[r2SCAN] Y5N (space group R-3m), (11-20) surface, 5.2 Å film: surface energy = 1.23 J/m2
[r2SCAN] (001)-oriented monoclinic Ti2Cr2C3 surface (space group C2/m, no. 12), t_film = 4.8 Å (remark: doubtful: the cells may be in different spin or electronic states, so their differences needn't come from the stated change): surface energy = 2.44 J/m2
[MACE-MPA-0 (machine-learned potential)] (100)-oriented tetragonal HfZrMo surface (space group I4mm, no. 107), t_film = 8.4 Å: surface energy = 2.04 J/m2
[EAM (force field)] (100)-oriented orthorhombic TaPd3 surface (space group Pmmn, no. 59), t_film = 6.8 Å: surface energy = 1.40 J/m2
[r2SCAN] (110)-oriented cubic Ta2NbRu surface (space group Fm-3m, no. 225), t_film = 13.5 Å: surface energy = 2.68 J/m2
[PBEsol] (100)-oriented orthorhombic ScPdCu surface (space group Cmcm, no. 63), t_film = 6.4 Å: surface energy = 1.61 J/m2
[HSE06] AlTiSiN (space group P63mc), (11-20) surface, 5.7 Å film (remark: doubtful: it includes the strain energy of another functional's geometry): surface energy = 0.63 J/m2
[LDA] (100)-oriented orthorhombic BaMgAuGa2 surface (space group Imm2, no. 44), t_film = 11.1 Å (remark: doubtful: it includes the strain energy of another functional's geometry): surface energy = 0.97 J/m2
[r2SCAN+rVV10] (110)-oriented tetragonal Y4RuNi3 surface (space group P4/mmm, no. 123), t_film = 9.5 Å (remark: doubtful: it includes the strain energy of another functional's geometry): surface energy = 1.54 J/m2
[r2SCAN] (110)-oriented tetragonal HfTiCoIn surface (space group P4mm, no. 99), t_film = 8.4 Å (remark: doubtful: it includes the strain energy of another functional's geometry): surface energy = 1.49 J/m2
[r2SCAN] (100)-oriented tetragonal YZn2Ga2 surface (space group I4/mmm, no. 139), t_film = 12.1 Å (remark: doubtful: the cells may differ in a second way, such as a distortion that only some of them made, so their differences needn't come from the stated change): surface energy = 1.11 J/m2
[r2SCAN] Sr3ZnIn (space group Cmcm), (001) surface, 11.3 Å film: surface energy = 0.52 J/m2